DFT results

At the r²SCAN level, Zn2Al3Sb3Te2 (C2) shows a theoretical density of 4.74 g/cm³, an E_hull (compound itself excluded from the hull) of 28 meV/atom and a cohesion energy of 2.95 eV atom⁻¹.
At the RPBE level, the (111) surface of Ca2Ir2O7 (Fd-3m) shows an adsorption energy of atomic oxygen at the GGA-RPBE level of 1.57 eV, an E_ads of OOH (RPBE) of 3.23 eV and a ΔE(*O) − ΔE(*OOH) (GGA-RPBE) of -1.66 eV.